Simulation summary

RPBE//rev-vdW-DF2 predicts that orthorhombic molybdenum hexafluoride (remark: not checked against measurements; has imaginary modes) has a heat of formation at 298 K from solid molybdenum and F2 gas at 1 bar, with harmonic phonons of -2.426 eV atom⁻¹. LDA on r2SCAN+rVV10 geometries gives Ta in place of Hf paired with N in place of O at the 180° domain wall on (010) in polar orthorhombic (Pca21) Hf0.5Zr0.5O2 (with the tetragonal pattern reversed and the polar layers in register, which is locally Pbca, cations ordered in planes that alternate along c, charge 0, defect at (0, 0, 0) and (0.25, -0.25, -0.25) of the non-polar parent's cell, 3-fold O site, one defect per 53 Å² of wall, wall moving with oxygen crossing the cation plane) (remark: not checked against measurements) an easier-direction activation barrier for a domain-wall step across the defect of 0.749 eV, an energy barrier for the domain wall to step through the defect in the harder direction of 1.018 eV, an overall DW propagation barrier across the defect site (easier direction) of 0.772 eV, a highest overall energy barrier for domain-wall motion past the defect in the harder direction of 1.096 eV and a domain-wall motion barrier without the defect, for the same wall area of 0.766 eV.